DFT results

| Compound | Case | Functional | Result |
|---|---|---|---|
| hydrogen-terminated Si(001)-2×1 surface with SB steps in the rebonded configuration | reaction SiCl2(g) + H* → SiHCl2* (insertion in a surface bond) at a surface Si atom that is rebonded to a step, 4.73 nm² cell | r2SCAN+rVV10 | ΔZPE‡ (transition state minus adsorbed state) -0.01 eV; ZPE contribution to the saddle-point energy relative to the separated reactants 0.00 eV; ZPE shift of the initial-state adsorption energy (before reaction) 0.01 eV; zero-point energy correction to the reaction energy from the separated reactants to the product 0.07 eV |
| geminal-silanol-terminated α-quartz SiO₂(0001) (9.7 OH nm⁻²) | etch step (*O)2SiF2 + PF3(g) → (*O)SiF3 + *OPF2 (PF3 breaking the Si-O back bond), 1.44 nm² cell | r2SCAN+rVV10 | ΔZPE‡ (relative to the adsorbed state) -0.01 eV; vibrational zero-point correction to the saddle-point energy relative to the infinitely separated reactants 0.00 eV; zero-point energy term in the adsorption energy of the pre-reaction complex 0.02 eV; ZPE correction to the reaction energy (separated reactants → product) 0.06 eV |
| Si(001)-(2×1) with all other surface sites capped by H | reaction GeH3* + H* → GeH2* + H2(g) (elimination from an adsorbed fragment; the group's H leaves with the other site's H) at neighbouring atoms of two dimers in one row (Ge-GeH3 and Ge-H), 2.36 nm² cell | r2SCAN+rVV10 | zero-point correction to the activation barrier -0.12 eV; ZPE contribution to the reaction energy, taken to the separated products -0.14 eV |
| W(110) surface, no adsorbates or surface termination groups | reaction C5H5* + H* → CpH (ligand's removal by adsorbed hydrogen; following CpH → C5H5* + H*), 1.13 nm² cell | r2SCAN+rVV10 | zero-point correction to the activation barrier -0.05 eV; ZPE contribution to the reaction energy, taken to the separated products 0.14 eV |